Simulation summary

compound	symmetry	case	theory	result
Ag2GaBSSe3	P1	+2% biaxial strain in the (001) plane	DFT (PBEsol)	lowest optical phonon at the zone centre (negative if imaginary) 35.68 cm⁻¹
ε1-Cu3Ge	Pmmn	-1.5% biaxial strain in the (001) plane	DFT (PBEsol)	lowest optical phonon at the zone centre (negative if imaginary) 96.94 cm⁻¹
HfTi2CuAu2Al3	Amm2	-	SevenNet-0 (machine-learned potential)	lowest optical phonon at the zone centre (negative if imaginary) 52.83 cm⁻¹
LaCuAs	P63/mmc	-	HISS	lowest optical phonon at the zone centre (negative if imaginary) 96.99 cm⁻¹
NaBaBi	F-43m	-	vdW-DF-C09	lowest optical phonon at the zone centre (negative if imaginary) 101.7 cm⁻¹
barium hexafluorostannate	R-3m	under uniaxial strain of -2% in the [11-20] direction	DFT (r2SCAN)	lowest optical phonon at the zone centre (negative if imaginary) -58.90 cm⁻¹; mean electronic relative permittivity 2.287; long-wavelength refractive index (mean over directions) 1.512
HfCo4Pt	F-43m	-	DFT (PBEsol)	lowest optical phonon at the zone centre (negative if imaginary) 119.0 cm⁻¹
MgBiO3	R-3	(10-10)-plane biaxial strain: -2%	DFT (r2SCAN)	lowest optical phonon at the zone centre (negative if imaginary) 96.14 cm⁻¹